First-principles data

RPBE gives the (01-12) surface of Tb2SeS (R3m) an E_ads(N) from RPBE of -0.82 eV.